orthorhombic NaRaNiGe (#63) was studied in DFT-r2SCAN, where its formation energy from the elements equals -0.29 eV per atom.

rhombohedral CdSb8As (#160) was studied in r2SCAN+rVV10, from the optical spectrum, where its Drude plasma frequency equals 2.67 eV.